Simulation summary

r²SCAN gives Al22 Gd1 O34 [P-1] a nearest neighbours (Al–O) of 1.72 Å and a nearest neighbours (Gd–O) of 2.38 Å. r²SCAN+rVV10 gives Cl1 H1 Lu1 [R-3m] a nearest neighbours (Lu–H) of 2.11 Å and a nearest neighbours (Lu–Cl) of 2.67 Å. r²SCAN+rVV10 predicts that Pt2 Te3 [R-3m] has a nearest neighbours (Pt–Te) of 2.61 Å. r²SCAN+U predicts that Fe9 O10 [P-1] has a nearest neighbours (Fe–O) of 2.02 Å. r²SCAN+U gives Cr1 O5 Sr3 [I4/mcm] a nearest neighbours (Cr–O) of 1.76 Å and a nearest neighbours (Sr–O) of 2.45 Å. r²SCAN predicts that B2 O6 Rb1 Sb1 [Cc] has a nearest neighbours (B–O) of 1.35 Å, a nearest neighbours (Sb–O) of 1.95 Å and a nearest neighbours (Rb–O) of 2.80 Å. r²SCAN gives Ga4 Mn1 [Im-3m] a nearest neighbours (Mn–Ga) of 2.41 Å. r²SCAN predicts that Ba1 Ga2 O14 P4 [P-1] has a nearest neighbours (P–O) of 1.49 Å, a nearest neighbours (Ga–O) of 1.93 Å and a nearest neighbours (Ba–O) of 2.75 Å.